DFT results

When the Ta<sub>Hf</sub>–Sc<sub>Hf</sub> complex in ordered Hf<sub>0.5</sub>Zr<sub>0.5</sub>O<sub>2</sub> (space group Pc, no. 7) (compositionally ordered alloy) is calculated with HSE06 hybrid DFT, the metastable transition level ε(2−/1−) measured from the VBM is 5.22 eV, the metastable transition level ε(2−/1−) measured down from the CBM is 0.36 eV, the metastable transition level ε(3−/2−) measured from the VBM is 5.30 eV and the metastable transition level ε(3−/2−) measured down from the CBM is 0.29 eV.